First-principles data

compound; case; method; remark; result
the gas-phase reaction CH3CH(CH3)NHCCH → CH3CHCH2 + CHCNH2; -; transition-state theory on CCSD(T)//PBE0-D3(BJ) with Lindemann falloff; the same calculation in ωB97M-V missed its lab check on main-group rates; log10 of the rate constant in s⁻¹ (300 °C, in 100 Pa of N2) -12.4
out-diffusion of oxygen at the (110) face of tantalum; 1.6 O atoms/nm², from its most stable site 2.15 to 4.3 Å deep to that up to 2.15 Å deep; BEEF-vdW + harmonic transition-state theory on rescaled rev-vdW-DF2 geometries and vibrations; -; "log10 of the rate constant in s⁻¹ (200 °C) -1.9; log10 of the rate constant in s⁻¹ (300 °C) 0.7; log10 of the rate constant in s⁻¹ (400 °C) 2.5"